Simulation summary

rock-salt magnesium oxide, Li-Li pair (Li_Mg–Li_Mg), charge -1, spin 1/2, about C2v symmetry, nucleus: Mg with 6 O at 2.07 to 2.13 Å, 2.13 Å from the atom with the most spin, mean of 2 alike / r2SCAN on HSE06 geometries (remark: HSE06, which gave the structure, may spread the hole too far; the isotropic part lacks core polarization) / A_iso(²⁵Mg) 1.99 MHz / anisotropic ²⁵Mg hyperfine coupling constant b (A∥ = a + 2b) -0.14 MHz